Computed values

When S-site P in Ag2HgGeS4 (I-42m) (1 of 16 replaced) is calculated with DFT-HSE06 (remark: doubtful), the calculated maximum bandgap in the neighbourhood of the Fermi energy is 0.668 eV. When neutral F in an interstitial position in CsMg3CdAs3 (Pmm2) (supercell size: 32 atoms) is calculated with TASK, the calculated maximum bandgap in the neighbourhood of the Fermi energy is 2.381 eV and the calculated ε(lowest unoccupied) − ε(highest occupied) is 0.000 eV. When a neutral N vacancy (site 2 of 7) in YSc5InN7 (Cm) (pure-element reservoirs, 28-atom supercell) is calculated with DFT-HSE06 (remark: doubtful: it includes the strain energy of another functional's geometry), the energy of formation is 3.20 eV. We ran DFT-HSE06 on YScPd2 (Fm-3m) and found that its calculated VBM–CBM gap is 0.00 eV. When a slab model of the (110) surface of Mg2YAg (ca. 7 Å thick, outermost magnesium exchanged for cadmium) is calculated with DFT-r2SCAN, the workfunction is 3.69 eV. When a neutral W vacancy (site 3 of 3) in Ta2W3S9Se (R3m) (supercell size: 45 atoms) is calculated with BEEF-vdW, the density of states N(E) averaged over approximately EF ± 0.4 eV is 0.343 states/eV per atom. When Mn substituting for Ni in MoNiAl10 (R-3) (1 in 4) is calculated with DFT-r2SCAN, the density of states N(E) averaged over approximately EF ± 0.4 eV is 0.444 states/eV per atom. We ran DFT-PBEsol on RhPt4 (R-3m) and found that its ΔHf is 0.00 eV/atom. We ran DFT-HSE06 on a neutral Mo vacancy (site 3 of 4) in W5Mo7 (P2/m) (supercell size: 24 atoms) and found that its density of states N(E) averaged over approximately EF ± 0.4 eV is 0.426 states/eV per atom. We ran BEEF-vdW on UAuSn(11-20) surface (P6_3/mmc) (film thickness 10.0 Å) (remark: doubtful: it includes the strain energy of another functional's geometry) and found that its E_surf is 0.83 J m-2. When ZrTeSe4 (P2/m) is calculated with DFT (LDA), the median optical transition energy is 2.247 eV. When the (001) surface of Ta2NbC3 (Cmcm) (6.7 Å film) is calculated with DFT-r2SCAN, the density of states N(E) averaged over approximately EF ± 0.2 eV is 0.313 states/eV per atom. When Sr4BiTe2Br (I4/mmm) is calculated with AM05 (remark: doubtful: it includes the strain energy of another functional's geometry), the ΔHf is -1.66 eV/atom. When cesium nickel tribromide(11-20) surface (P6_3/mmc) (film thickness 11.1 Å) is calculated with DFT-PBEsol, the VBM depth below vacuum is 4.97 eV. We ran r²SCAN+SOC on BaCaZn(110) surface (P4/mmm) (film thickness 5.5 Å) and found that its workfunction is 2.56 eV. When V2Mo2S4TeSe3 (Pm) is calculated with MACE-MPA-0 (machine-learned potential) (remark: doubtful: it includes the strain energy of another functional's geometry), the ΔHf is -0.69 eV/atom. We ran mBEEF on SrZrPd2(110) surface (P4/mmm) (film thickness 4.8 Å) (remark: doubtful) and found that its density of states N(E) averaged over approximately EF ± 0.2 eV is 0.707 states/eV per atom. In the lab, Mo3Te4 (R-3) shows a band gap of 0 eV (hR15, a metal, no gap). We ran MN12-SX on Mo3Te4 (R-3) and found that its calculated maximum bandgap in the neighbourhood of the Fermi energy is 1.228 eV. We ran optB88-vdW on Ca2Cu4SiGe (P-3m1) (remark: doubtful: it includes the strain energy of another functional's geometry) and found that its ΔHf is -0.26 eV/atom. We ran AM05 on ZrNbTa2Ge2 (P4mm) and found that its density of states N(E) averaged over approximately EF ± 0.4 eV is 0.466 states/eV per atom. When CaZnO2 (P3_121) is calculated with MACE-MPA-0 (machine-learned potential), the bulk modulus K is 97 GPa. We ran PBEsol+DMFT on the (10-10) surface of Zr3Ir2RhGa3 (P-62m) (6.2 Å film) and found that its largest paramagnetic-state d-shell local moment at long times is 0.053 μB, its maximum equal-time d-shell moment is 1.196 μB and its effective mass enhancement is 1.008. We ran vdW-DF3-opt1 on C40 tantalum digermanide and found that its density of states N(E) averaged over approximately EF ± 0.2 eV is 0.362 states/eV per atom. We ran DFT-PBEsol on BaCa2Sn(110) surface (Cmcm) (film thickness 9.5 Å) and found that its E_surf is 0.69 J m-2. When Mg3Ru2Ga3 (P-62m) is calculated with SCAN, the density of states N(E) averaged over approximately EF ± 0.4 eV is 0.458 states/eV per atom. We ran DFT (LDA) on Sb-site Sn in double perovskite Ba2YSbO6 (1 of 4 replaced) (remark: doubtful: it includes the strain energy of another functional's geometry) and found that its substitution energy is 1.44 eV. When a neutral Ag vacancy (site 1 of 2) in Ag2CdSnS4 (Pm) (supercell size: 32 atoms) is calculated with SCAN+rVV10, the calculated ε(lowest unoccupied) − ε(highest occupied) is 0.000 eV. When Ga6AsP5 (R3) is calculated with B1WC, the energy at which optical absorption first reaches 10 per micrometre is 3.316 eV, the power reflection coefficient at 589 nm is 28.13 %, the index of refraction at 589 nm is 3.259, the optical constant k at λ = 589 nm is 0.001, the index of refraction at 193 nm is 2.072 and the optical constant k at λ = 193 nm is 3.171. When In substituting for Bi in Ti6ZnBi (Pm-3) (1 in 4) is calculated with DFT-PBEsol, the substitution energy is -0.07 eV. When Cd5S2Se2Te (Cm) is calculated with PET-OMAD-S (machine-learned potential), the volume is 27.8 Å3/atom. We ran DFT-PBEsol on neutral O in an interstitial position in CuMn2InSe4 (I-42m) (supercell size: 32 atoms) and found that its largest displacement of a host atom is 0.543 Å. We ran DFT (LDA) on SrPb4SeS4 (Imm2) (remark: doubtful: it includes the strain energy of another functional's geometry) and found that its ΔHf is -1.07 eV/atom.